First-principles data

| Crystal | Space group | System | Functional | Remark | Result |
|---|---|---|---|---|---|
| CoLaCaO4 | P4/mmm, #123 | - | r2SCAN | the magnetic order is undecided | net magnetic moment μ 0.01 Bohr magnetons per atom |
| LaAsSe | Pnma, #62 | - | r2SCAN+rVV10 | - | E_f -1.80 eV/atom |
| LaScB2O6 | C2, #5 | - | HSE06 | - | calculated min. direct gap 6.39 eV |
| ZrBa2NaN3 | P4/nmm, #129 | no spin | r2SCAN | - | atomic volume 18.9 Å³/atom |
| Bi3Sb | Pmc21, #26 | - | r2SCAN | - | calculated VBM–CBM gap 0.00 eV |
| AcRhN | P42/mmc, #131 | element: H | r2SCAN | - | mean hydrogen binding energy in the H-filled host 0.34 eV |
| CrAlSi | P4/mmm | - | r2SCAN | - | bulk modulus B0 161 GPa |
| Mo2SrKO6 | F-43m, #216 | - | r2SCAN+U | - | D_calc 5.44 g/cc; E_hull (compound itself excluded from the hull) 18 meV/atom |
| PbRhZr | F-43m, #216 | - | r2SCAN | - | D_calc 10.11 g/cc; E_hull (compound itself excluded from the hull) 32 meV/atom; atomization energy per atom 5.20 eV/atom; electronic DOS g(EF) 1.56 per eV per atom |
| BiSrLi | Pnma, #62 | - | r2SCAN+rVV10 | - | bulk modulus B0 33 GPa |
| SnCdNa2Te4 | I-4, #82 | - | r2SCAN | - | D_calc 4.26 g/cc; E_hull (compound itself excluded from the hull) 16 meV/atom; atomization energy per atom 2.59 eV/atom |
| NiKO2 | Cmcm, #63 | - | r2SCAN | - | D_calc 3.14 g/cc; atomization energy per atom 4.13 eV/atom |